Br4 Cs6 O1 [R-3c] (under biaxial strain of +1.6% in the (0001) plane) was studied in PBE, where its lattice constant a equals 14.23 Å, its lattice constant c equals 17.48 Å, its density equals 3.683 g/cm³, its mean distance to the nearest neighbour equals 3.202 Å, its shortest distance from Cs to its first shell of neighbours equals 2.912 Å and its longest distance from Cs to its first shell of neighbours equals 2.912 Å.